Simulation summary

We ran r2SCAN+rVV10 on wurtzite-structure GaN containing 16.7 at.% magnesium and 16.7 at.% silicon relative to total cations ((0001) epitaxial film, -2% biaxial strain, alloy modeled by one Ga₃₂Mg₈Si₈N₄₈ SQS) (remark: this method missed its lab check) and found that its optical permittivity perpendicular to c is 4.92 and its optical permittivity along c is 5.21.
We ran r2SCAN+rVV10 on AlN (wurtzite, P6_3mc) (film orientation (0001), biaxial strain ε = -2%) (remark: this method missed its lab check) and found that its optical permittivity perpendicular to c is 4.14 and its optical permittivity along c is 4.38.
We ran r2SCAN on wurtzite-structure AlN containing 8.33 at.% zinc and 8.33 at.% silicon relative to total cations ((0001) epitaxial film, 0% biaxial strain, alloy modeled by one Al₄₀Zn₄Si₄N₄₈ SQS) (remark: the same calculation in r2SCAN+rVV10 missed its lab check) and found that its optical permittivity perpendicular to c is 4.31 and its optical permittivity along c is 4.52.
When boron-doped wurtzite AlN (25% of cation sites) with dopants filling consecutive basal planes in turn (Al₃₆B₁₂N₄₈ periodic cell, no epitaxial constraint, relaxed lattice) is calculated with LDA (remark: the same calculation in r2SCAN+rVV10 missed its lab check), the optical permittivity perpendicular to c is 4.58 and the optical permittivity along c is 4.65.
We ran LDA on wurtzite GaN doped with 16.7% La on the cation sites ((0001) epitaxial film, +3% biaxial strain, alloy modeled by one Ga₄₀La₈N₄₈ SQS) (remark: the same calculation in r2SCAN+rVV10 missed its lab check) and found that its optical permittivity perpendicular to c is 6.90 and its optical permittivity along c is 6.79.
We ran r2SCAN+rVV10 on wurtzite-structure AlN containing 8.33 at.% strontium and 8.33 at.% zirconium relative to total cations (stress-free, Al₄₀Sr₄Zr₄N₄₈ SQS supercell, one configuration) (remark: this method missed its lab check) and found that its optical permittivity perpendicular to c is 4.78 and its optical permittivity along c is 4.98.
We ran r2SCAN on wurtzite GaN doped with 16.7% Gd on the cation sites ((0001) epitaxial film, +3% biaxial strain, alloy modeled by one Ga₄₀Gd₈N₄₈ SQS) (remark: the same calculation in r2SCAN+rVV10 missed its lab check) and found that its optical permittivity perpendicular to c is 6.10 and its optical permittivity along c is 6.04.
When wurtzite Ga₀.₇₅Sc₀.₂₅N doped with 2.08% Y on the cation sites (stress-free, Ga₃₅Sc₁₂YN₄₈ SQS supercell, one configuration) is calculated with r2SCAN (remark: the same calculation in r2SCAN+rVV10 missed its lab check), the optical permittivity perpendicular to c is 5.71 and the optical permittivity along c is 5.84.
We ran r2SCAN+rVV10 on wurtzite-structure GaN containing 4.17 at.% beryllium and 4.17 at.% titanium relative to total cations (stress-free, Ga₄₄Be₂Ti₂N₄₈ SQS supercell, one configuration) (remark: this method missed its lab check) and found that its optical permittivity perpendicular to c is 5.49 and its optical permittivity along c is 5.68.
When wurtzite GaN doped with 50% Sc on the cation sites ((0001) epitaxial film, 0% biaxial strain, alloy modeled by one Ga₂₄Sc₂₄N₄₈ SQS) is calculated with r2SCAN (remark: the same calculation in r2SCAN+rVV10 missed its lab check), the optical permittivity perpendicular to c is 5.86 and the optical permittivity along c is 6.10.
When wurtzite Ga₀.₇₅Sc₀.₂₅N doped with 16.7% Y on the cation sites (stress-free, Ga₂₈Sc₁₂Y₈N₄₈ SQS supercell, one configuration) is calculated with r2SCAN+rVV10 (remark: this method missed its lab check), the optical permittivity perpendicular to c is 5.96 and the optical permittivity along c is 6.08.
We ran LDA on wurtzite AlN doped with 8.33% Sc on the cation sites ((0001) epitaxial film, 0% biaxial strain, alloy modeled by one Al₄₄Sc₄N₄₈ SQS) (remark: the same calculation in r2SCAN+rVV10 missed its lab check) and found that its optical permittivity perpendicular to c is 4.68 and its optical permittivity along c is 4.92.
We ran LDA on Zr-doped wurtzite AlN with Zr on 6.25% of cation sites and charge-compensating vacancies on 2.08% of cation sites ((0001) epitaxial film, +2% biaxial strain, alloy modeled by one Al₄₄Zr₃N₄₈ SQS) (remark: the same calculation in r2SCAN+rVV10 missed its lab check) and found that its optical permittivity perpendicular to c is 4.80 and its optical permittivity along c is 5.04.
When wurtzite-structure GaN containing 25 at.% calcium and 25 at.% tin relative to total cations (stress-free, Ga₂₄Ca₁₂Sn₁₂N₄₈ SQS supercell, one configuration) is calculated with HSE06 (remark: the same calculation in r2SCAN+rVV10 missed its lab check), the optical permittivity perpendicular to c is 5.58 and the optical permittivity along c is 5.69.
We ran r2SCAN on wurtzite AlN doped with O (6.25% of anion sites), charge-compensated by cation vacancies (2.08% of cation sites) ((0001) epilayer, biaxial strain ε_∥ = 0%, cell contents Al₄₇N₄₅O₃) (remark: the same calculation in r2SCAN+rVV10 missed its lab check) and found that its optical permittivity perpendicular to c is 4.07 and its optical permittivity along c is 4.25.
When wurtzite GaN doped with 8.33% Y on the cation sites ((0001) epitaxial film, +1% biaxial strain, alloy modeled by one Ga₄₄Y₄N₄₈ SQS) is calculated with r2SCAN+rVV10 (remark: this method missed its lab check), the optical permittivity perpendicular to c is 5.66 and the optical permittivity along c is 5.74.
When wurtzite AlN doped with 8.33% Gd on the cation sites ((0001) epitaxial film, -1% biaxial strain, alloy modeled by one Al₄₄Gd₄N₄₈ SQS) is calculated with PBEsol (remark: the same calculation in r2SCAN+rVV10 missed its lab check), the optical permittivity perpendicular to c is 4.91 and the optical permittivity along c is 5.11.
We ran r2SCAN on Hf-doped wurtzite GaN with Hf on 18.8% of cation sites and charge-compensating vacancies on 6.25% of cation sites (stress-free, Ga₃₆Hf₉N₄₈ SQS supercell, one configuration) (remark: the same calculation in r2SCAN+rVV10 missed its lab check) and found that its optical permittivity perpendicular to c is 5.67 and its optical permittivity along c is 5.85.
When wurtzite GaN doped with 8.33% Gd on the cation sites ((0001) epitaxial film, +1% biaxial strain, alloy modeled by one Ga₄₄Gd₄N₄₈ SQS) is calculated with r2SCAN+rVV10 (remark: this method missed its lab check), the optical permittivity perpendicular to c is 5.73 and the optical permittivity along c is 5.80.
When wurtzite AlN with Be on 25% of the cation sites and Ti on 25% of the cation sites (stress-free, one quasi-random Al24Be12Ti12N48 cell) is calculated with LDA (remark: the same calculation in r2SCAN+rVV10 missed its lab check), the optical permittivity perpendicular to c is 6.07 and the optical permittivity along c is 6.59.
When wurtzite AlN with Ca on 16.7% of the cation sites and Hf on 16.7% of the cation sites ((0001) film at +2% biaxial strain, one quasi-random Al32Ca8Hf8N48 cell) is calculated with r2SCAN+rVV10 (remark: this method missed its lab check), the optical permittivity perpendicular to c is 4.98 and the optical permittivity along c is 5.17.
When wurtzite Al₀.₆₇Sc₀.₃₃N doped with 16.7% Ga on the cation sites ((0001) epitaxial film, -1% biaxial strain, alloy modeled by one Al₂₄Sc₁₆Ga₈N₄₈ SQS) is calculated with LDA (remark: the same calculation in r2SCAN+rVV10 missed its lab check), the optical permittivity perpendicular to c is 5.53 and the optical permittivity along c is 5.80.
We ran PBEsol on Zr-doped wurtzite Al₀.₇₅Sc₀.₂₅N with Zr on 6.25% of cation sites and charge-compensating vacancies on 2.08% of cation sites ((0001) epitaxial film, +1% biaxial strain, alloy modeled by one Al₃₂Sc₁₂Zr₃N₄₈ SQS) (remark: the same calculation in r2SCAN+rVV10 missed its lab check) and found that its optical permittivity perpendicular to c is 5.51 and its optical permittivity along c is 5.91.
When wurtzite AlN with Ca on 16.7% of the cation sites and Si on 16.7% of the cation sites (stress-free, one quasi-random Al32Ca8Si8N48 cell) is calculated with LDA (remark: the same calculation in r2SCAN+rVV10 missed its lab check), the optical permittivity perpendicular to c is 4.82 and the optical permittivity along c is 4.95.